First-principles data

Formula; Case; Functional; Remark; Charge state with minimum formation energy at the GaN VBM [e]; Stable charge q at the GaN conduction-band edge Fermi level position [e]
V_Ga close to the coherent Al0.5Ga0.5N/GaN(0001) heterointerface, Al0.5Ga0.5N strained to GaN; 6.2 Å into the GaN from interface 1, the Ga face, (0001), of GaN against Al0.5Ga0.5N, at a site bonded to 4 N; HSE06 hybrid DFT; "one site in one model; shallow levels aren't counted; the defect moves or rebonds away from this site"; 4; -3
O on N's site with added H near the interface of Si3N4 on the polar faces of GaN; 6.0 Å into the GaN from interface 2, the N face, (000-1), of GaN against Si3N4; TASK; "one site in one model; shallow levels aren't counted"; 2; 0.00
N vacancy near the interface of a SiO2 layer on the polar faces of GaN; 3.9 Å into the GaN from interface 1, the Ga face, (0001), of GaN against SiO2; HSE06 hybrid DFT; "one site in one model; shallow levels aren't counted"; 3; -1
near-interface interstitial H atom in the HfO2-on-GaN(0001) stack; 0.1 Å into the GaN from interface 2, the N face, (000-1), of GaN against HfO2, bonded to 1 N at charge +1, bonded to 2 Hf at charge -1; HISS; "one site in one model; shallow levels aren't counted"; 1; -1
Al vacancy near the interface of Al0.25Ga0.75N strained in-plane to the GaN(0001) lattice; 4.2 Å into the Al0.25Ga0.75N from interface 1, the Ga face, (0001), of GaN against Al0.25Ga0.75N, at a site bonded to 4 N; HSE06 hybrid DFT; "one site in one model; shallow levels aren't counted; the defect moves or rebonds away from this site"; 4; -3
Ga vacancy plus 3 H near the interface of Al2SiO5 on GaN(0001); 3.5 Å into the GaN from interface 1, the Ga face, (0001), of GaN against Al2SiO5; HSE06 hybrid DFT; "one site in one model; shallow levels aren't counted; includes a wider rearrangement of the stack; its depth differs with its charge"; 6; 0.00
an N vacancy with added 2 H near the interface of Al2O3 on GaN(0001); 0.9 Å into the GaN from interface 2, the N face, (000-1), of GaN against Al2O3; HISS; "one site in one model; shallow levels aren't counted; the passivant doesn't stay bonded at the defect; includes a wider rearrangement of the stack; the defect moves or rebonds away from this site"; 5; -1